[PET-OMat-S (machine-learned potential)] LaCaSi4 (I-4m2): volume = 21.4 Å³/atom